Q: What does r2SCAN+U give for trigonal sodium neptunium vanadium chloride NaNpVCl$_6$ [P-31c]?
A: The centroid of the occupied Cl 3p PDOS (E$_{VBM}$ = 0) is -3.46 eV.

Q: What does r2SCAN+rVV10 give for RbK2PaI8 [#10]?
A: The centroid of the occupied Pa 5f PDOS (E$_{VBM}$ = 0) is -2.06 eV, the 5p orbital population per I atom (occupied states) is 5.3 and the centroid of the occupied I 5p PDOS (E$_{VBM}$ = 0) is -2.00 eV.